First-principles data

Crystal & Space group & Theory & Formation energy [eV per atom] & experiment \\
\hline
MoAsTe & R-3m, #166 & r2SCAN+D4 & -0.27 & - \\
GeHCl3 & P6_3, #173 & rev-vdW-DF2 & -0.78 & - \\
SrCaICl3 & P2_1, #4 & r2SCAN+rVV10 & -2.60 & - \\
ZnGeTeO6 & P312, #149 & HSE06 & -1.31 & - \\
barium diazide & P6_3/m, #176 & r²SCAN & -0.19 & BaN6 (P21/m): formation enthalpy -22.3 kJ/mol (298.15 K) \\
SrCaN & R3m, #160 & r2SCAN+rVV10 & -0.81 & - \\
lanthanum polyphosphate & C2/m, #12 & r²SCAN & -2.72 & - \\
LiAuSn & F-43m, #216 & r²SCAN & -0.41 & - \\
CsNbOF4 & P4, #75 & r2SCAN+rVV10 & -3.33 & - \\
RbInTe2 & I4/mcm, #140 & r2SCAN+rVV10 & -0.90 & - \\
zinc-blende ZnSe & F-43m, #216 & HSE06 & -0.88 & formation enthalpy -38 kcal/mol (298 K) \\
BaHfCl6 & P-31c, #163 & r2SCAN+rVV10 & -2.46 & - \\
Ra2SrF6 & Immm & HSE06 & -3.95 & - \\
silver(I) chloride & F-43m, #216 & r2SCAN+rVV10 & -0.58 & AgCl (cerargyrite, Fm-3m): formation enthalpy -127.07 kJ/mol, or -0.65849 eV/atom (298 K) \\
Li2CoAlO4 & C2/m, #12 & r2SCAN+U & -2.38 & - \\
RaW3P3 & P6_3/m, #176 & r²SCAN & -0.45 & - \\